{"formula": "Al(N(CH3)2)2 adsorbed on Al/Rh-terminated RhAl(110) precovered with 11.9 Al per nm²", "case": "simulation cell of 1.01 nm² in the surface plane", "xc": "rev-vdW-DF2", "shortest Al-Al bond length at the adsorbate/surface interface [Å]": 2.58, "shortest adsorbate-to-substrate N–Al bond distance [Å]": 2.08, "length of the Al–N bond in the adsorbed state [Å]": 1.92, "length of the C–N bond in the adsorbed state [Å]": 1.48}
{"formula": "Al(N(CH3)2)3 adsorbed on Al-terminated RuAl(100) precovered with 11.2 F per nm²", "case": "simulation cell of 1.61 nm² in the surface plane", "xc": "rev-vdW-DF2", "remark": "the layer rearranges into a higher form than its reference, and a lower one may exist; the search may have missed a lower arrangement of the layer", "shortest Al-Al bond length at the adsorbate/surface interface [Å]": 3.17, "shortest adsorbate-to-substrate N–Al bond distance [Å]": 2.01, "longest Al–N bond in the adsorbed species [Å]": 2.00, "longest C–N bond in the adsorbed species [Å]": 1.50}
{"formula": "Al(N(CH3)3) adsorbed on Al-terminated D023-ZrAl3(110)", "xc": "rev-vdW-DF2", "shortest Al-Al bond length at the adsorbate/surface interface [Å]": 2.54, "length of the Al–N bond in the adsorbed state [Å]": 2.13, "length of the C–N bond in the adsorbed state [Å]": 1.48}
{"formula": "AlI3 adsorbed on Al-terminated θ-CuAl2(001) precovered with 2.2 Me-amd per nm²", "case": "1.83 nm² cell, Me-amd: N,N'-dimethylacetamidinate", "xc": "rev-vdW-DF2", "remark": "the layer rearranges into a higher form than its reference, and a lower one may exist; the layer has a lower arrangement that the search missed", "shortest Al-Al bond length at the adsorbate/surface interface [Å]": 2.59, "shortest adsorbate-to-substrate I–Al bond distance [Å]": 3.09, "longest Al–I bond in the adsorbed species [Å]": 2.76}
{"formula": "AlClF₂ adsorbed on the (10-11) facet of Ni₂Al₃ with Al as the terminating layer", "xc": "rev-vdW-DF2", "shortest Al-Al bond length at the adsorbate/surface interface [Å]": 2.52, "shortest adsorbate-to-substrate F–Al bond distance [Å]": 1.88, "length of the Al–Cl bond in the adsorbed state [Å]": 2.12, "length of the Al–F bond in the adsorbed state [Å]": 1.86}